Computed values

optB88-vdW predicts that orthorhombic PtNiSi2 (space group Pmn21) (+1.5% uniaxial strain along [010]) has a density of states within about 0.2 eV of the Fermi level of 0.274 states/eV per atom. MACE-MPA-0 (machine-learned potential) gives tetragonal Hf3NbO8 (space group I-42m) (-1% uniaxial strain along [001]) a volume of 11.1 Å³ per atom. DFT (PBEsol) predicts that orthorhombic MoGeSi (space group Pnma) (+2.4% biaxial strain in the (001) plane) has a strain normal to the (001) plane of -1.089 %. MACE-MPA-0 (machine-learned potential) predicts that monoclinic YGaAl2N4 (space group Pm) has a shear modulus (Hill average) of 55.70 GPa, a Young's modulus (Hill average) of 148.7 GPa, a Poisson's ratio (Hill average) of 0.335, a longitudinal speed of sound in a polycrystal of 7.146 km/s, a transverse speed of sound in a polycrystal of 3.560 km/s and an elastic Debye temperature of 509.9 K. DFT (PBE) gives orthorhombic K2Zn3P2Br2 (space group Ima2) a formation energy of -0.75 eV per atom. rigid-ion Morse (force field) predicts that triclinic TiSi2GeO8 (space group P-1) (at 16 GPa) has a volume of 8.7 Å³ per atom. When unstrained CaCuO2 (tetragonal, P4/mmm) is measured, a = 3.85, c = 3.16 Å. DFT (PBEsol) gives infinite-layer CaCuO2 (-4.5% biaxial strain in the (100) plane) a lattice constant c of 3.012 Å, a density of 5.201 g/cm³, a mean distance to the nearest neighbour of 1.997 Å, a shortest distance from Ca to its first shell of neighbours of 2.367 Å, a longest distance from Ca to its first shell of neighbours of 2.478 Å and a strain normal to the (100) plane of 2.957 %. DFT (LDA) gives tetragonal Hf3TiO8 (space group P-42m) (on the lattice of Hf3ZrO8) a calculated smallest direct gap of 3.358 eV. Experimentally, Ta2O5 (phase not stated) has a band gap of 3.9 eV. DFT (PBE) gives monoclinic Ta2O5 (tantala) (space group C2/m) (started as C2/m) a calculated band gap of 3.23 eV. DFT (LDA) predicts that Heusler Ni2MnSn (space group Fm-3m) has an elastic constant C12 of 174.2 GPa, an elastic constant C44 of 70.79 GPa, a largest spin moment on one atom of 3.235 μB and a Poisson's ratio (Hill average) of 0.404. DFT (PBE) predicts that cubic BaTaO3 (space group Pm-3m) has a volume of 13.9 Å³ per atom. GFN1-xTB (tight binding) gives W3SnS6Se2 (space group Pm) (+3% biaxial strain in the (001) plane) a density of states within about 0.4 eV of the Fermi level of 0.177 states/eV per atom.